Computed values

Sb_Mg-doped MgZnO2 (Pmc2_1, 3.12% of Mg sites, 6.6×10^20 cm^-3), ordered alloy, neutral dopants in a periodic supercell, undoped r2SCAN lattice parameters, without SOC / LAK on r²SCAN geometries (remark: the same calculation in HSE06 missed its lab check) / rigid-band optical effective mass of the undoped host along the a axis at the same electron density 0.432 m₀ / m*_opt along b (rigid-band model of the undoped host at the same electron density) 0.449 m₀ / conductivity effective mass along c (pristine host, rigid-band model, same electron density) 0.442 m₀
β polymorph of Ga2O3 (C2/m) with 6.3×10²⁰ phosphorus atoms per cm³ in place of 1.67% of its gallium atoms, periodic neutral impurity centers of C1h symmetry, 4 O in the first coordination shell, pristine r2SCAN lattice vectors, non-SOC calculation / r2SCAN (remark: the same calculation in HSE06 missed its lab check) / rigid-band optical effective mass of the undoped host along the a axis at the same electron density 0.470 m₀ / m*_opt along b (rigid-band model of the undoped host at the same electron density) 0.454 m₀ / optical effective mass perpendicular to the ab plane of the undoped host in the rigid-band approximation at the same electron concentration 0.448 m₀